First-principles data

Formula  Symmetry  System  Method  Remark  Result
zinc blende ZnSe  F-43m  In-Li pair (In_{Zn}–Li_{Zn}), charge 0, Cs symmetry, local vibrational mode: the 3rd highest of 3, mainly a stretch of Se-Li  r2SCAN meta-GGA  -  share of the mode's kinetic energy (on the defect's Li) 0.94; share of the mode's kinetic energy (on a Se 2.50 Å from the defect's Li) 0.04; angle of the motion from a ⟨111⟩ direction (for the defect's Li) 5 degrees
hexagonal La2O3  P-3m1  Hf-H pair (Hf_{La}–H_{i}), charge +2, C1 symmetry, local vibrational mode: the 2nd highest of 3 found about its light atoms, a bend or wag of H across its bond to O  r2SCAN meta-GGA  -  share of the mode's kinetic energy (on the defect's H) 0.98; angle of the motion from the c axis (for the defect's H) 79 degrees
hexagonal GaN  -  Fe-Li pair (Fe_{Ga}–Li_{Ga}), charge -2, Cs symmetry, local vibrational mode: the 9th highest of 9, in a phonon gap  r2SCAN meta-GGA  -  share of the mode's kinetic energy (on the defect's Li) 0.38; share of the mode's kinetic energy (on an N 2.03 Å from the defect's Li) 0.17; share of the mode's kinetic energy (on a nearby Ga) 0.07; share of the mode's kinetic energy (on an N 2.02 Å from the defect's Li) 0.05; share of the mode's kinetic energy (on an N 2.05 Å from the defect's Li) 0.05; share of the mode's kinetic energy (on a nearby Fe) 0.03
zinc blende ZnS  -  Al-H pair (Al_{Zn}–H_{i}), charge 0, C3v symmetry, local vibrational mode: the 4th highest of 5, in a phonon gap  r2SCAN meta-GGA  -  share of the mode's kinetic energy (on an S 2.31 Å from the defect's Al, the 2nd highest in share of 3 such) 0.05; share of the mode's kinetic energy (on an S 2.31 Å from the defect's Al, the 3rd highest in share of 3 such) 0.05
zinc-blende InP  F-43m  P on In's site next to S on P's site, charge +1, C3v symmetry, local vibrational mode: the 5th highest of 6 found about its light atoms, shared by the defect's P and S, in a phonon gap  r2SCAN meta-GGA  further local modes may be missing  share of the mode's kinetic energy (on the defect's P) 0.54; share of the mode's kinetic energy (on the defect's S) 0.12; share of the mode's kinetic energy (on a P 2.27 Å from the defect's P, the highest in share of 3 such) 0.07; share of the mode's kinetic energy (on a P 2.27 Å from the defect's P, the 2nd highest in share of 3 such) 0.07; share of the mode's kinetic energy (on a P 2.27 Å from the defect's P, the 3rd highest in share of 3 such) 0.07; angle of the motion from a ⟨111⟩ direction (for the defect's P) 1 degrees
cubic Y2O3  -  Ca-H pair (Ca_{Y}–H_{i}), charge 0, C1 symmetry, local vibrational mode: the 3rd highest of 3, a bend or wag of H across its bond to O  r2SCAN meta-GGA  -  share of the mode's kinetic energy (on the defect's H) 0.91; share of the mode's kinetic energy (on an O 0.98 Å from the defect's H) 0.03; angle of the motion from a ⟨110⟩ direction (for the defect's H) 14 degrees
hafnon (HfSiO4)  -  N-vacancy pair (N_{O}–v_{O}), charge +2, Cs symmetry, local vibrational mode: the only one, mainly a stretch of Si-N, in a phonon gap  r2SCAN meta-GGA  -  share of the mode's kinetic energy (on the defect's N) 0.67; share of the mode's kinetic energy (on a Si 1.76 Å from the defect's N) 0.22; angle of the motion from the c axis (for the defect's N) 62 degrees
zinc blende GaAs  F-43m  As-B pair (As_{Ga}–B_{Ga}), charge +1, Cs symmetry, local vibrational mode: the highest of 3  r2SCAN meta-GGA  -  share of the mode's kinetic energy (on the defect's B) 0.93; angle of the motion from a ⟨100⟩ direction (for the defect's B) 3 degrees
polar orthorhombic HfO2  Pca21  interstitial O (O_{i}), charge 0, at a 3-fold site of O, C1 symmetry, local vibrational mode: the only one, mainly a stretch of O-O  r2SCAN meta-GGA  -  share of the mode's kinetic energy (on the defect's O) 0.54; share of the mode's kinetic energy (on an O 1.45 Å from the defect's O) 0.44
quartz-type GeO2  -  P dopant on a Ge site (P_{Ge}), charge +1, C2 symmetry, local vibrational mode: the 6th highest of 9, in a phonon gap  r2SCAN meta-GGA  may lie within the host's longitudinal optical band  share of the mode's kinetic energy (on the defect's P) 0.27; share of the mode's kinetic energy (on an O 1.54 Å from the defect's P, the highest in share of 4 such) 0.25; share of the mode's kinetic energy (on an O 1.54 Å from the defect's P, the 2nd highest in share of 4 such) 0.21; share of the mode's kinetic energy (on an O 1.54 Å from the defect's P, the 3rd highest in share of 4 such) 0.07; share of the mode's kinetic energy (on an O 1.54 Å from the defect's P, the 4th highest in share of 4 such) 0.06; share of the mode's kinetic energy (on a nearby Ge, the higher in share of 2 such) 0.04
4H-SiC  -  Mg-P pair (Mg_{Si}–P_{C}), 4H polytype, charge +1, nearly C3v symmetry, local vibrational mode: the 3rd highest of 3, mostly of atoms other than the defect's Mg, 2-fold degenerate, in a phonon gap  r2SCAN meta-GGA  the ground state's spin is unsure  share of the mode's kinetic energy (on a C 2.08 Å from the defect's Mg) 0.27; share of the mode's kinetic energy (on a C 2.04 Å from the defect's Mg) 0.22; share of the mode's kinetic energy (on a C 2.10 Å from the defect's Mg) 0.09; share of the mode's kinetic energy (on a C 2.48 Å from the defect's Mg) 0.09; share of the mode's kinetic energy (on the defect's Mg) 0.08; share of the mode's kinetic energy (on a nearby Si, the higher in share of 2 such) 0.04
HfZrO4  Pc  W on Hf's site next to interstitial O, polar orthorhombic phase, Hf and Zr in alternate (001) planes, charge +2, at a 3-fold site of O, C1 symmetry, local vibrational mode: the only one, mainly a stretch of O-O  r2SCAN meta-GGA  -  share of the mode's kinetic energy (on an O 1.44 Å from the defect's O) 0.56; share of the mode's kinetic energy (on the defect's O) 0.41
zinc-blende SiGe  F-43m  C on Si's site next to interstitial H, an ordered alloy, charge 0, C3v symmetry, local vibrational mode: the highest of 4, mainly a stretch of C-H  r2SCAN meta-GGA  -  share of the mode's kinetic energy (on the defect's H) 0.92; share of the mode's kinetic energy (on the defect's C) 0.08; angle of the motion from a ⟨111⟩ direction (for the defect's H) 0 degrees
B4 ZnO  -  N-N pair (N_{O}–N_{O}), charge -1, Cs symmetry, local vibrational mode: the 2nd highest of 3, shared by the defect's N and N  r2SCAN meta-GGA  may lie within the host's longitudinal optical band  share of the mode's kinetic energy (on the defect's N with the longer distance to its nearest Zn) 0.53; share of the mode's kinetic energy (on the defect's N with the shorter distance to its nearest Zn) 0.29; share of the mode's kinetic energy (on a Zn 1.93 Å from the defect's N, the higher in share of 2 such) 0.02; share of the mode's kinetic energy (on a Zn 1.93 Å from the defect's N, the lower in share of 2 such) 0.02; angle of the motion from the c axis (for the defect's N with the longer distance to its nearest Zn) 90 degrees
c-BN  -  interstitial B (B_{i}), charge +1, D2d symmetry, local vibrational mode: the 2nd highest of 2, degenerate  r2SCAN meta-GGA  -  share of the mode's kinetic energy (on the defect's B) 0.51; share of the mode's kinetic energy (on an N 1.42 Å from the defect's B) 0.23; share of the mode's kinetic energy (on an N 1.43 Å from the defect's B) 0.17; angle of the motion from a ⟨110⟩ direction (for the defect's B) 1 degrees
bixbyite In2O3  -  Si-Zn pair (Si_{In}–Zn_{In}), charge 0, C1 symmetry, local vibrational mode: the 4th highest of 4 found about its light atoms, mainly a stretch of O-Si  r2SCAN meta-GGA  the structure may be metastable in r2SCAN  share of the mode's kinetic energy (on an O 1.70 Å from the defect's Si) 0.44; share of the mode's kinetic energy (on the defect's Si) 0.21; share of the mode's kinetic energy (on an O 1.66 Å from the defect's Si) 0.11; share of the mode's kinetic energy (on a nearby O) 0.10; share of the mode's kinetic energy (on an O 1.69 Å from the defect's Si) 0.04; angle of the motion from a ⟨111⟩ direction (for the defect's Si) 16 degrees